DFT results

Crystal  System  Theory  Remark  Result
diamond-cubic elemental silicon  migration of the Al_Si–v_Si pair, singly negative  DFT-r2SCAN  In r2SCAN, at the lowest form, the triplet lies only +0.06 eV from the closed shell before it relaxes, and it has a path only in the smaller cell  energy barrier for three-dimensional migration 1.56 eV
3C-carborundum  Li interstitial migration, singly positive  CCSD(T) embedded in RPA+  this method missed its lab check  migration barrier in all three dimensions 2.05 eV